With RPBE ΔSCF on r²SCAN+rVV10 geometries, we obtain for a surface Ti atom (bonded to 5 N, and to I of the adsorbate; 0.1 Å below the adsorbate-free surface's top heavy atom; one of 4 alike) beside intact adsorbed HfI4 on clean (100)-oriented TiN surface (coverage 0.86 per nm²) (remark: its lab check passed, but had no case like this) a Ti 2p3/2 BE shift from the substrate signal of 0.00 eV.

Calculations on a surface Ti atom (bonded to 8 Si, and to F of the adsorbate; level with the adsorbate-free surface's top heavy atom) beside intact adsorbed CHF3 on bare C54-TiSi2(001) (coverage 0.64 per nm²) with r²SCAN ΔSCF on r²SCAN+rVV10 geometries (remark: its lab check passed, but had no case like this; the thin slab distorts; the surface is metastable, as it has a lower form) yield a Ti 2p3/2 BE shift from the substrate signal of 0.56 eV, an initial-state contribution to the Ti 2p3/2 core-level shift relative to the substrate peak of 0.94 eV and a Ti 2p3/2 XPS shift due to final-state effects, measured from the substrate's own peak of -0.38 eV.